Relaxed structures from a DFT study of these cases:
- tetrakis(dimethylamido)hafnium adsorbed on a full inhibitor layer of (dimethylamino)trimethylsilane (bound by SiMe3(NMe2) → SiC5H14N* + ½ H2; 2.2 per nm²) on bare Ru(10-10)
- the reaction Hf(NMe2)4 → C8H23HfN4* + H* (by C-H scission; Hf(NMe2)4 = tetrakis(dimethylamido)hafnium) at a full inhibitor layer of (dimethylamino)trimethylsilane (bound by SiMe3(NMe2) → SiC5H14N* + ½ H2; 2.2 per nm²) on bare Ru(10-10)
- the reaction Hf(NMe2)4 → Hf(NMe2)3* + NMe2* (Hf(NMe2)4 = tetrakis(dimethylamido)hafnium) at a full inhibitor layer of (dimethylamino)trimethylsilane (bound by SiMe3(NMe2) → SiC5H14N* + ½ H2; 2.2 per nm²) on bare Ru(10-10)
- the reaction [C5H14NSi]* + Hf(NMe2)4 → NMe2* + [C5H14NSi]Hf(NMe2)3* (Hf(NMe2)4 = tetrakis(dimethylamido)hafnium) at a full inhibitor layer of (dimethylamino)trimethylsilane (bound by SiMe3(NMe2) → SiC5H14N* + ½ H2; 2.2 per nm²) on bare Ru(10-10)
- tetrakis(dimethylamido)hafnium adsorbed on a full inhibitor layer of (dimethylamino)trimethylsilane (bound by SiMe3(NMe2) → SiC5H14N* + ½ H2; 2.2 per nm²), less one molecule per cell, on bare Ru(10-10)
- the reaction Hf(NMe2)4 → C8H23HfN4* + H* (by C-H scission; Hf(NMe2)4 = tetrakis(dimethylamido)hafnium) at a full inhibitor layer of (dimethylamino)trimethylsilane (bound by SiMe3(NMe2) → SiC5H14N* + ½ H2; 2.2 per nm²), less one molecule per cell, on bare Ru(10-10)

They can include metastable forms and reference structures, such as a clean host or a free molecule. Learned potentials proposed many of the starting structures, and made any amorphous part.

A slab (C18H52HfN6Ru64Si2, net moment 0.4 μB), relaxed in r2SCAN+rVV10 with the first 32 atoms held:
143
Lattice="10.788 0 0 -5.394 8.5036 0 0 0 30" pbc="T T F"
Ru 0 1.063 6
Ru 2.697 1.063 6
Ru 5.394 1.063 6
Ru 8.091 1.063 6
Ru -2.697 5.315 6
Ru 0 5.315 6
Ru 2.697 5.315 6
Ru 5.394 5.315 6
Ru -1.349 3.189 6.779
Ru 1.349 3.189 6.779
Ru 4.046 3.189 6.779
Ru 6.743 3.189 6.779
Ru -4.045 7.441 6.779
Ru -1.348 7.441 6.779
Ru 1.349 7.441 6.779
Ru 4.046 7.441 6.779
Ru 1.349 1.063 8.336
Ru 4.045 1.063 8.336
Ru 6.743 1.063 8.336
Ru 9.44 1.063 8.336
Ru -1.349 5.315 8.336
Ru 1.349 5.315 8.336
Ru 4.046 5.315 8.336
Ru 6.743 5.315 8.336
Ru 0 3.189 9.114
Ru 2.697 3.189 9.114
Ru 5.394 3.189 9.114
Ru 8.091 3.189 9.114
Ru -2.697 7.441 9.114
Ru 0 7.441 9.114
Ru 2.697 7.441 9.114
Ru 5.394 7.441 9.114
Ru -0.001 1.061 10.704
Ru 2.693 1.054 10.703
Ru 5.395 1.068 10.705
Ru 8.09 1.067 10.706
Ru -2.7 5.316 10.701
Ru -0.004 5.319 10.706
Ru 2.692 5.314 10.707
Ru 5.394 5.305 10.702
Ru 4.041 3.192 11.447
Ru -4.063 7.433 11.446
Ru -1.356 3.189 11.473
Ru 1.347 3.189 11.484
Ru 6.755 3.194 11.457
Ru -1.366 7.442 11.486
Ru 1.349 7.445 11.486
Ru 4.043 7.435 11.483
Ru 1.364 1.045 12.996
Ru 4.053 1.098 12.987
Ru 6.74 1.09 12.997
Ru 9.442 1.063 12.998
Ru -1.347 5.305 13.005
Ru 1.344 5.323 13.012
Ru 4.053 5.292 13.006
Ru 6.759 5.311 13.003
Ru 0.025 3.177 13.684
Ru 2.678 3.193 13.691
Ru -2.653 7.441 13.744
Ru 2.704 7.431 13.696
Ru 5.379 7.434 13.708
Ru -0.023 7.455 13.69
Ru 5.391 3.198 13.769
Ru 8.112 3.166 13.762
H -5.223 8.296 15.585
H 7.327 0.163 15.719
H 4.151 0.295 15.704
C -1.844 7.878 15.681
C 5.31 3.046 15.856
H -1.603 5.043 15.934
H -0.413 2.952 15.981
N 8.264 3.152 15.992
H 5.822 6.547 16.035
H 9.473 1.421 16.063
H -1.222 7.056 16.063
H 4.417 2.499 16.177
H 5.172 4.089 16.167
H 7.442 5.09 16.179
H 1.859 2.051 16.305
C -1.3 2.452 16.411
C -2.434 4.558 16.448
C 5.86 7.581 16.397
H 0.998 6.39 16.485
H 3.403 5.918 16.567
C 7.023 0.536 16.708
Si 6.786 2.381 16.717
H 2.918 4.232 16.655
H 0.565 4.711 16.769
Si -3.222 8.166 16.926
H 6.074 0.052 16.95
C 2.013 1.505 17.246
H 5.083 7.7 17.158
C 3.141 5.113 17.277
C 0.834 5.647 17.283
H 7.756 0.207 17.45
H -1.178 2.476 17.505
H -2.28 4.618 17.531
H 2.907 1.913 17.726
H 1.162 1.717 17.903
H 4.013 4.886 17.896
H -0.029 5.971 17.877
N 2.014 5.466 18.098
N -2.824 7.34 18.412
C 6.724 2.883 18.53
H -0.917 8.224 18.476
H 6.396 3.916 18.666
H 6.132 6.36 18.731
H 5.992 2.237 19.025
H 7.672 2.756 19.06
H -0.617 3.968 19.085
C -1.681 7.838 19.157
C -3.843 6.818 19.297
H 3.875 7.67 19.494
H 8.433 0.724 19.601
H -1.22 7.036 19.751
H 3.445 0.148 19.852
H -3.418 6.043 19.948
H -4.278 7.588 19.959
Hf 1.882 5.691 20.114
C -0.839 4.054 20.151
H -1.854 4.472 20.248
C 3.304 8.322 20.168
H 4.189 2.745 20.266
H 2.428 2.892 20.3
H -0.872 3.034 20.572
N 2.136 7.636 20.678
C 3.348 3.198 20.812
N 0.148 4.873 20.805
N 3.461 4.644 20.854
H 9.38 0.128 20.976
H 6.36 0.869 20.979
H 5.565 4.662 21.03
C 4.668 5.068 21.523
H 4.747 6.158 21.521
C 1.328 8.486 21.522
H 3.332 2.753 21.819
H 0.452 7.946 21.889
C -0.08 4.983 22.231
H 7.284 0.348 22.395
H -1.023 5.506 22.458
H 4.698 4.731 22.571
H -0.124 3.997 22.717
H 0.728 5.548 22.714

A slab (C18H52HfN6Ru64Si2, net moment 0.5 μB), relaxed in r2SCAN+rVV10 with the first 32 atoms held:
143
Lattice="10.788 0 0 -5.394 8.5036 0 0 0 30" pbc="T T F"
Ru 0 1.063 6
Ru 2.697 1.063 6
Ru 5.394 1.063 6
Ru 8.091 1.063 6
Ru -2.697 5.315 6
Ru 0 5.315 6
Ru 2.697 5.315 6
Ru 5.394 5.315 6
Ru -1.349 3.189 6.779
Ru 1.349 3.189 6.779
Ru 4.046 3.189 6.779
Ru 6.743 3.189 6.779
Ru -4.045 7.441 6.779
Ru -1.348 7.441 6.779
Ru 1.349 7.441 6.779
Ru 4.046 7.441 6.779
Ru 1.349 1.063 8.336
Ru 4.045 1.063 8.336
Ru 6.743 1.063 8.336
Ru 9.44 1.063 8.336
Ru -1.349 5.315 8.336
Ru 1.349 5.315 8.336
Ru 4.046 5.315 8.336
Ru 6.743 5.315 8.336
Ru 0 3.189 9.114
Ru 2.697 3.189 9.114
Ru 5.394 3.189 9.114
Ru 8.091 3.189 9.114
Ru -2.697 7.441 9.114
Ru 0 7.441 9.114
Ru 2.697 7.441 9.114
Ru 5.394 7.441 9.114
Ru -0.001 1.061 10.705
Ru 2.693 1.054 10.699
Ru 5.396 1.064 10.703
Ru 8.091 1.066 10.705
Ru -2.702 5.315 10.704
Ru -0.003 5.321 10.704
Ru 2.695 5.315 10.708
Ru 5.395 5.303 10.703
Ru 4.042 3.194 11.449
Ru -4.063 7.436 11.441
Ru -1.356 3.189 11.473
Ru 1.348 3.192 11.483
Ru 6.754 3.192 11.46
Ru -1.365 7.445 11.486
Ru 1.352 7.448 11.484
Ru 4.043 7.437 11.483
Ru 1.366 1.047 12.992
Ru 4.05 1.108 12.984
Ru 6.745 1.093 13.002
Ru 9.439 1.063 12.998
Ru -1.343 5.301 13.002
Ru 1.34 5.33 13.012
Ru 4.056 5.302 13.009
Ru 6.757 5.318 13.001
Ru 0.026 3.175 13.679
Ru 2.679 3.202 13.689
Ru -2.647 7.44 13.728
Ru 2.704 7.428 13.7
Ru 5.382 7.435 13.71
Ru -0.035 7.453 13.703
Ru 5.389 3.155 13.771
Ru 8.111 3.174 13.764
C -1.678 7.767 15.622
H -5.065 8.355 15.556
H 4.346 0.166 15.684
H 6.866 0.26 15.844
C 5.321 3.369 15.858
H -1.362 4.929 15.903
H 9.328 1.327 16.046
H -0.421 2.768 15.978
N 8.285 3.168 15.995
H 5.92 6.587 15.993
H -1.09 6.911 15.98
H 5.325 4.447 16.056
H 2.216 1.984 16.178
H -3.088 5.193 16.175
H 4.373 2.981 16.25
C -1.351 2.348 16.406
C -2.242 4.556 16.432
C -4.782 7.62 16.354
H 1.702 4.309 16.633
H 0.957 5.901 16.617
C 6.791 0.737 16.829
Si 6.729 2.594 16.753
Si -3.039 8.115 16.869
C 2.251 1.464 17.146
H 5.254 7.766 17.134
H 3.15 6.825 17.196
H 5.887 0.365 17.318
C 1.208 5.054 17.28
H 7.641 0.414 17.435
H 3.9 5.234 17.364
H -1.228 2.356 17.5
H -2.067 4.604 17.513
H 1.334 1.725 17.683
H 3.099 1.854 17.717
H 0.277 4.623 17.653
C 3.309 5.992 17.898
H -0.602 7.149 18.049
N -2.684 7.257 18.344
N 2.048 5.465 18.377
C 6.728 3.177 18.543
H 6.662 4.265 18.625
H 3.92 6.366 18.73
C -1.329 7.201 18.86
H 5.84 2.759 19.029
H 7.598 2.839 19.117
H 6.122 7.258 19.055
C -3.643 7.279 19.432
H -1.193 6.304 19.479
H -1.077 8.071 19.49
H 1.694 8.305 19.483
H -0.751 2.619 19.653
H 1.017 2.626 19.661
H -3.51 6.398 20.073
H -3.534 8.169 20.076
C 0.132 2.809 20.285
Hf 1.817 5.227 20.384
C 1.759 8.397 20.568
H 8.077 0.444 20.813
N 0.14 4.158 20.808
H 6.312 0.521 20.902
H 5.544 4.669 20.872
H 4.425 2.438 20.983
H -1.957 4.35 21.007
H 0.131 2.049 21.083
N 3.475 4.322 21.186
H 4.572 6.118 21.188
N 1.731 7.092 21.183
H 2.698 2.375 21.37
C 4.693 5.061 21.449
C 3.621 2.931 21.553
C -1.033 4.443 21.601
H -0.99 5.462 21.993
H -1.128 3.751 22.451
H 4.973 5.017 22.514
H 3.87 2.813 22.62
C 1.77 7.173 22.631
H 0.89 7.696 23.033
H 2.664 7.709 22.986
H 1.791 6.172 23.078

A slab (C18H52HfN6Ru64Si2, net moment 0.2 μB), relaxed in r2SCAN+rVV10 with the first 32 atoms held:
143
Lattice="10.788 0 0 -5.394 8.5036 0 0 0 30" pbc="T T F"
Ru 0 1.063 6
Ru 2.697 1.063 6
Ru 5.394 1.063 6
Ru 8.091 1.063 6
Ru -2.697 5.315 6
Ru 0 5.315 6
Ru 2.697 5.315 6
Ru 5.394 5.315 6
Ru -1.349 3.189 6.779
Ru 1.349 3.189 6.779
Ru 4.046 3.189 6.779
Ru 6.743 3.189 6.779
Ru -4.045 7.441 6.779
Ru -1.348 7.441 6.779
Ru 1.349 7.441 6.779
Ru 4.046 7.441 6.779
Ru 1.349 1.063 8.336
Ru 4.045 1.063 8.336
Ru 6.743 1.063 8.336
Ru 9.44 1.063 8.336
Ru -1.349 5.315 8.336
Ru 1.349 5.315 8.336
Ru 4.046 5.315 8.336
Ru 6.743 5.315 8.336
Ru 0 3.189 9.114
Ru 2.697 3.189 9.114
Ru 5.394 3.189 9.114
Ru 8.091 3.189 9.114
Ru -2.697 7.441 9.114
Ru 0 7.441 9.114
Ru 2.697 7.441 9.114
Ru 5.394 7.441 9.114
Ru -0.002 1.056 10.698
Ru 2.697 1.064 10.701
Ru 5.391 1.054 10.703
Ru 8.085 1.056 10.708
Ru -2.701 5.322 10.705
Ru -0.003 5.332 10.712
Ru 2.696 5.306 10.709
Ru 5.39 5.314 10.698
Ru 4.03 7.437 11.442
Ru -1.348 3.196 11.476
Ru 1.347 3.195 11.451
Ru 4.055 3.18 11.471
Ru 6.736 3.179 11.471
Ru -4.063 7.447 11.481
Ru 1.349 7.438 11.479
Ru -1.358 7.451 11.468
Ru 6.734 1.031 13.008
Ru 9.453 1.049 12.99
Ru 1.352 1.113 12.981
Ru 4.049 1.074 13.01
Ru 1.361 5.313 13.009
Ru 4.071 5.321 12.985
Ru 6.739 5.306 12.987
Ru -1.338 5.354 13.006
Ru -0.014 3.206 13.675
Ru 5.422 3.176 13.737
Ru 8.117 3.167 13.652
Ru -2.766 7.411 13.731
Ru 2.714 7.427 13.703
Ru 5.446 7.475 13.718
Ru 2.696 3.161 13.767
Ru 0.003 7.417 13.877
H -1.39 8.375 14.523
C -4.289 7.87 15.594
H 1.659 0.313 15.66
H 6.881 5.045 15.663
H -1.799 5.103 15.688
H 3.512 6.546 15.745
C 2.64 3.665 15.826
H 1.144 6.157 15.836
H 2.901 8.245 15.787
H 7.683 2.822 15.901
N 5.636 3.374 15.935
H 5.177 5.423 15.85
H -0.795 1.951 16.014
H 2.532 4.745 15.963
C 0.319 6.867 15.989
H -3.643 7.072 16.002
H 4.142 0.558 16.225
H 6.554 1.488 16.216
H 1.732 3.207 16.244
H -0.305 4.34 16.241
C 5.975 4.781 16.214
C 6.747 2.54 16.419
C 3.431 7.454 16.36
H 0.708 7.819 16.367
C -1.111 5.03 16.55
Si 4.067 3.001 16.781
Si 5.103 8.167 16.814
N -0.611 6.328 16.929
C -0.541 1.509 16.987
C 3.923 1.188 17.084
H 2.777 7.197 17.197
H 6.122 4.962 17.28
H 2.88 1.014 17.355
H 0.364 1.998 17.353
H -1.671 4.553 17.371
H 6.923 2.694 17.494
H 9.434 1.735 17.687
H 4.524 0.859 17.933
H -3.167 7.747 18.188
N 5.543 7.511 18.382
C 4.271 3.785 18.483
H 4.048 4.853 18.499
H 1.58 8.485 18.645
H -0.047 3.75 18.702
H 7.3 5.077 18.715
H 1.654 3.381 18.876
H 5.286 3.648 18.868
C -3.964 7.951 18.908
Hf -0.52 6.406 19.014
H 1.458 0.527 19.146
H 3.588 7.141 19.083
H 3.606 3.287 19.191
H 6.235 1.468 19.257
C 0.81 3.874 19.373
C 4.541 7.536 19.434
C 6.481 0.427 19.517
C 7.572 4.855 19.746
N 1.05 5.278 19.653
H 9.759 0.045 19.839
H -3.728 7.411 19.828
H 7.667 3.759 19.852
N -0.093 8.182 19.89
N -2.007 5.543 20.108
H 7.219 0.46 20.333
H 0.58 3.308 20.29
H 4.866 6.905 20.27
H 6.72 5.162 20.373
H 2.947 5.09 20.586
H 4.238 1.32 20.685
C 1.938 5.479 20.775
C 4.586 0.317 20.976
H 2.029 6.544 21
H -1.683 8.233 21.258
C -1.692 5.355 21.513
H 1.565 4.974 21.682
H -1.565 4.292 21.769
H -0.766 5.872 21.783
H 5.222 0.439 21.866
H -2.491 5.754 22.156

A slab (C18H52HfN6Ru64Si2, net moment 0.3 μB), relaxed in r2SCAN+rVV10 with the first 32 atoms held:
143
Lattice="10.788 0 0 -5.394 8.5036 0 0 0 30" pbc="T T F"
Ru 0 1.063 6
Ru 2.697 1.063 6
Ru 5.394 1.063 6
Ru 8.091 1.063 6
Ru -2.697 5.315 6
Ru 0 5.315 6
Ru 2.697 5.315 6
Ru 5.394 5.315 6
Ru -1.349 3.189 6.779
Ru 1.349 3.189 6.779
Ru 4.046 3.189 6.779
Ru 6.743 3.189 6.779
Ru -4.045 7.441 6.779
Ru -1.348 7.441 6.779
Ru 1.349 7.441 6.779
Ru 4.046 7.441 6.779
Ru 1.349 1.063 8.336
Ru 4.045 1.063 8.336
Ru 6.743 1.063 8.336
Ru 9.44 1.063 8.336
Ru -1.349 5.315 8.336
Ru 1.349 5.315 8.336
Ru 4.046 5.315 8.336
Ru 6.743 5.315 8.336
Ru 0 3.189 9.114
Ru 2.697 3.189 9.114
Ru 5.394 3.189 9.114
Ru 8.091 3.189 9.114
Ru -2.697 7.441 9.114
Ru 0 7.441 9.114
Ru 2.697 7.441 9.114
Ru 5.394 7.441 9.114
Ru -0.006 1.054 10.695
Ru 2.697 1.065 10.702
Ru 5.391 1.051 10.704
Ru 8.086 1.06 10.706
Ru -2.7 5.321 10.702
Ru -0.004 5.328 10.709
Ru 2.697 5.309 10.711
Ru 5.394 5.314 10.704
Ru 1.346 3.197 11.446
Ru 4.033 7.438 11.448
Ru -1.349 3.198 11.481
Ru 4.057 3.182 11.468
Ru 6.731 3.181 11.473
Ru -4.061 7.447 11.479
Ru -1.36 7.448 11.455
Ru 1.346 7.438 11.485
Ru 4.063 1.048 13.006
Ru 6.729 1.035 13.01
Ru 9.456 1.048 12.991
Ru 1.344 1.113 12.974
Ru -1.353 5.336 12.999
Ru 1.364 5.311 13.004
Ru 4.07 5.323 12.993
Ru 6.745 5.309 12.996
Ru -0.012 3.199 13.677
Ru 5.419 3.171 13.731
Ru 8.106 3.163 13.658
Ru 2.715 7.431 13.7
Ru -2.764 7.496 13.729
Ru 5.457 7.454 13.736
Ru 2.698 3.167 13.755
Ru 0.035 7.415 13.894
H -1.428 6.544 14.525
H 1.732 0.292 15.621
C -4.271 7.876 15.619
H 1.397 6.195 15.735
H 3.102 8.222 15.68
C 2.645 3.476 15.843
H 6.77 5.091 15.845
H 5.036 5.352 15.816
H 4.388 0.464 15.851
H 7.712 2.997 15.917
N 5.622 3.337 15.94
H -1.544 4.92 15.921
H -0.677 2.039 16.032
C 0.555 6.87 15.951
H 6.718 1.536 16.134
H 2.53 4.542 16.077
H -3.666 7.063 16.05
H 1.75 2.971 16.229
H 0.115 4.353 16.179
H 3.503 6.526 16.155
C 5.823 4.758 16.277
H 0.925 7.833 16.305
C 6.802 2.589 16.399
C 3.51 7.565 16.483
C -0.7 4.939 16.631
Si 4.086 2.771 16.731
C 4.149 0.929 16.809
N -0.283 6.287 16.942
Si 5.187 8.262 16.888
C -0.467 1.604 17.019
H 3.179 0.535 17.113
H 2.803 7.65 17.31
H 0.396 2.117 17.447
H 5.831 4.924 17.358
H 6.952 2.698 17.482
H -1.032 4.398 17.53
H 4.871 0.607 17.562
H 9.46 1.808 17.668
H -3.058 5.347 18.092
C 4.155 3.372 18.518
N 5.61 7.657 18.474
H 1.997 0.275 18.557
H 3.66 4.337 18.646
H 7.146 0.126 18.715
H 3.862 6.537 18.844
H 5.169 3.455 18.92
Hf -0.304 6.442 19.019
H 3.628 2.644 19.141
C -3.083 5.07 19.146
H -0.017 3.538 19.226
H 7.729 3.967 19.217
C -4.159 8.371 19.222
H 6.328 1.561 19.345
C 4.598 7.142 19.372
H 6.733 5.398 19.539
C 6.617 0.527 19.587
H 1.667 3.191 19.612
H 0.815 0.706 19.803
C 0.797 3.789 19.911
N 1.075 5.213 19.905
N -1.983 5.672 19.851
H -3.648 7.698 19.922
H 4.061 7.943 19.91
N 0.075 8.22 19.921
H 5.056 6.504 20.139
H 7.34 0.577 20.416
H 2.989 5.033 20.796
H 4.414 1.288 20.864
H 0.495 3.445 20.914
C 2.03 5.553 20.938
H 2.227 6.626 20.946
C 4.754 0.261 21.058
C -2.024 5.378 21.268
H -1.52 8.161 21.287
H -2.082 4.295 21.455
H -2.899 5.841 21.75
H -1.128 5.753 21.772
H 1.661 5.269 21.938
H 5.391 0.295 21.956

A slab (C10H28N2Ru64Si2, net moment 0.4 μB), relaxed in r2SCAN+rVV10 with the first 32 atoms held:
106
Lattice="10.788 0 0 -5.394 8.5036 0 0 0 27.5" pbc="T T F"
Ru 0 1.063 6
Ru 2.697 1.063 6
Ru 5.394 1.063 6
Ru 8.091 1.063 6
Ru -2.697 5.315 6
Ru 0 5.315 6
Ru 2.697 5.315 6
Ru 5.394 5.315 6
Ru -1.349 3.189 6.779
Ru 1.349 3.189 6.779
Ru 4.046 3.189 6.779
Ru 6.743 3.189 6.779
Ru -4.045 7.441 6.779
Ru -1.348 7.441 6.779
Ru 1.349 7.441 6.779
Ru 4.046 7.441 6.779
Ru 1.349 1.063 8.336
Ru 4.045 1.063 8.336
Ru 6.743 1.063 8.336
Ru 9.44 1.063 8.336
Ru -1.349 5.315 8.336
Ru 1.349 5.315 8.336
Ru 4.046 5.315 8.336
Ru 6.743 5.315 8.336
Ru 0 3.189 9.114
Ru 2.697 3.189 9.114
Ru 5.394 3.189 9.114
Ru 8.091 3.189 9.114
Ru -2.697 7.441 9.114
Ru 0 7.441 9.114
Ru 2.697 7.441 9.114
Ru 5.394 7.441 9.114
Ru -0.002 1.061 10.702
Ru 2.695 1.056 10.703
Ru 5.395 1.067 10.703
Ru 8.089 1.068 10.707
Ru -2.7 5.315 10.701
Ru -0.002 5.321 10.706
Ru 2.692 5.314 10.708
Ru 5.395 5.304 10.703
Ru 4.045 3.192 11.449
Ru -4.065 7.432 11.442
Ru -1.355 3.187 11.474
Ru 1.347 3.188 11.484
Ru 6.753 3.192 11.46
Ru -1.367 7.441 11.487
Ru 1.351 7.445 11.485
Ru 4.041 7.434 11.485
Ru 1.36 1.043 12.993
Ru 4.055 1.102 12.984
Ru 6.736 1.089 12.998
Ru 9.445 1.062 12.996
Ru -1.348 5.296 13.004
Ru 1.344 5.325 13.014
Ru 4.053 5.291 13.009
Ru 6.761 5.304 13.002
Ru 0.028 3.179 13.684
Ru 2.681 3.19 13.69
Ru -2.65 7.444 13.727
Ru 2.703 7.439 13.696
Ru 5.382 7.432 13.701
Ru -0.038 7.451 13.696
Ru 5.396 3.212 13.786
Ru 8.118 3.164 13.769
C -1.728 7.807 15.627
H -5.195 8.24 15.602
H 7.596 0.145 15.689
H 4.241 0.239 15.696
C 5.319 2.948 15.877
H -0.38 3.047 16.001
N 8.291 3.13 16.007
H -1.621 5.041 15.992
H 5.869 6.474 15.966
H -1.098 6.988 16.006
H 9.594 1.461 16.054
H 4.464 2.311 16.131
H 1.984 1.961 16.216
H 7.42 5.046 16.232
H 5.084 3.949 16.271
C -1.239 2.485 16.417
C 5.929 7.493 16.367
C -2.445 4.529 16.49
C 7.157 0.457 16.649
Si 6.829 2.297 16.707
H 0.841 8.389 16.776
Si -3.136 8.071 16.863
C 2.098 1.413 17.162
H 5.189 7.582 17.169
H 7.842 0.171 17.453
H -1.12 2.504 17.51
H -2.29 4.56 17.575
H 2.971 1.816 17.682
H 1.22 1.62 17.781
N -2.727 7.259 18.337
H -0.867 8.233 18.372
C 6.774 2.71 18.543
H 6.274 6.202 18.634
H 6.457 3.736 18.732
H 6.038 2.049 19.014
C -1.487 7.593 19.005
H 7.726 2.545 19.055
C -3.63 6.52 19.186
H -0.899 6.695 19.242
H -3.144 5.616 19.579
H -1.664 8.132 19.949
H -3.965 7.107 20.056

A slab (C18H52HfN6Ru64Si2, net moment 1 μB), relaxed in r2SCAN+rVV10 with the first 32 atoms held:
143
Lattice="10.788 0 0 -5.394 8.5036 0 0 0 30" pbc="T T F"
Ru 0 1.063 6
Ru 2.697 1.063 6
Ru 5.394 1.063 6
Ru 8.091 1.063 6
Ru -2.697 5.315 6
Ru 0 5.315 6
Ru 2.697 5.315 6
Ru 5.394 5.315 6
Ru -1.349 3.189 6.779
Ru 1.349 3.189 6.779
Ru 4.046 3.189 6.779
Ru 6.743 3.189 6.779
Ru -4.045 7.441 6.779
Ru -1.348 7.441 6.779
Ru 1.349 7.441 6.779
Ru 4.046 7.441 6.779
Ru 1.349 1.063 8.336
Ru 4.045 1.063 8.336
Ru 6.743 1.063 8.336
Ru 9.44 1.063 8.336
Ru -1.349 5.315 8.336
Ru 1.349 5.315 8.336
Ru 4.046 5.315 8.336
Ru 6.743 5.315 8.336
Ru 0 3.189 9.114
Ru 2.697 3.189 9.114
Ru 5.394 3.189 9.114
Ru 8.091 3.189 9.114
Ru -2.697 7.441 9.114
Ru 0 7.441 9.114
Ru 2.697 7.441 9.114
Ru 5.394 7.441 9.114
Ru -0.006 1.058 10.7
Ru 2.7 1.057 10.699
Ru 5.393 1.076 10.712
Ru 8.091 1.064 10.698
Ru -2.703 5.32 10.705
Ru -0.003 5.32 10.7
Ru 2.696 5.315 10.698
Ru 5.398 5.3 10.713
Ru -1.361 3.191 11.473
Ru 1.346 3.181 11.461
Ru 4.052 3.205 11.484
Ru 6.747 3.189 11.49
Ru -4.054 7.436 11.455
Ru -1.363 7.449 11.46
Ru 4.052 7.421 11.465
Ru 1.34 7.45 11.462
Ru 1.287 5.332 12.943
Ru 1.37 1.044 13.002
Ru 6.763 1.045 13.011
Ru 9.411 1.043 12.99
Ru 4.053 1.068 12.999
Ru 6.747 5.32 13.015
Ru -1.364 5.356 13.001
Ru 4.045 5.31 13.06
Ru 0.008 3.155 13.637
Ru 2.665 3.158 13.682
Ru 8.13 3.187 13.726
Ru 0.002 7.469 13.693
Ru 5.417 7.497 13.678
Ru 5.437 3.169 13.806
Ru 2.704 7.41 13.751
Ru -2.697 7.475 13.84
N 3.395 5.848 15.049
H 1.511 4.904 15.297
H 2.981 3.821 15.539
H 5.235 6.8 15.609
C 2.541 4.851 15.666
H -1.633 5.311 15.722
H -0.238 3.544 15.788
H 4.007 0.102 15.862
H -0.835 1.86 15.926
C 5.522 2.684 15.917
C -2.284 7.959 15.933
H 4.979 1.734 15.991
N 8.466 3.364 15.957
C 4.4 6.187 16
H 7.905 0.158 16.094
H 7.441 5.21 16.095
C -0.982 2.879 16.283
C -2.37 4.784 16.332
H -1.899 7.016 16.331
H 1.634 2.373 16.402
H 4.933 3.424 16.474
H 4.851 5.32 16.501
Si 7.129 2.477 16.756
H 2.503 4.962 16.761
H 3.908 6.829 16.786
H 1.038 6.863 16.756
H 5.255 8.495 16.759
C 7.767 0.724 17.027
H 3.164 2.528 17.245
C 2.171 2.086 17.31
Si 2.243 0.233 17.37
H -0.763 2.946 17.364
H -2.138 4.919 17.399
H 8.719 0.895 17.55
H 0.335 5.472 17.581
H 7.029 0.254 17.682
C 0.638 6.519 17.713
C -4.982 8.27 17.671
H -0.269 7.1 17.916
H 5.76 7.206 17.937
H 1.655 2.496 18.186
H 0.123 0.431 18.491
C 7.127 3.129 18.535
H 6.762 4.156 18.603
H 3.173 4.446 18.673
N 1.613 6.631 18.79
Hf 3.485 7.38 18.871
N -2.457 8.349 18.94
H 4.099 1.584 19.033
H 8.13 3.101 18.979
H 6.482 2.5 19.156
H 4.726 3.795 19.202
H -3.485 6.533 19.17
H 5.025 0.108 19.316
H -1.74 6.373 19.334
C 4.049 0.592 19.483
C 3.896 4.446 19.49
C -2.591 7.041 19.536
H 0.861 4.926 19.799
N 4.349 5.797 19.787
C 1.129 5.974 19.998
N 8.905 0.25 20.358
H 3.41 3.994 20.368
H 0.235 6.477 20.39
H 0.22 0.54 20.457
H 3.938 0.72 20.571
H -2.683 7.122 20.63
H 6.823 0.196 20.68
H -0.751 1.973 20.831
H 6.078 5.156 20.823
H 1.888 5.988 20.785
C 10.083 0.879 20.931
C 5.201 5.803 20.959
C 7.724 0.624 21.121
H 7.6 1.715 21.144
H 5.559 6.808 21.182
H 4.655 5.432 21.84
H 10.166 0.651 22.003
H 7.799 0.277 22.162
